Q: What does HSE12 give for the (110) surface of Zr3RuO in Cmcm (6.3 Å film)?
A: The density of states within about 0.2 eV of the Fermi level is 0.297 states/eV per atom.